[r²SCAN] Ni-Au-Zn compound NiAuZn [Cm, no. 8]: elastic stiffness C11 = 219 GPa, elastic stiffness C12 = 137 GPa, elastic stiffness C13 = 113 GPa, elastic stiffness C22 = 210 GPa, elastic stiffness C23 = 143 GPa, elastic stiffness C33 = 207 GPa